RbTlCl$_{2}$ (#225) by r2SCAN → r2SCAN-calculated ε$_{inf}$ 3.63